| Crystal | Space group | System | Functional | Mean atomic volume [Å³ per atom] |
|---|---|---|---|---|
| MgNbFeCo | P4/nmm | 1 + 1 superlattice | HSE06 | 13.2 |
| CoGe | Pnma | - | r²SCAN | 12.8 |
| ordered InSb0.5As0.5 | P4/mmm | 1 + 1 superlattice | OFR2 | 25.1 |
| Sc2NiPd | P4/mmm | 2 + 2 superlattice | PBEsol | 16.4 |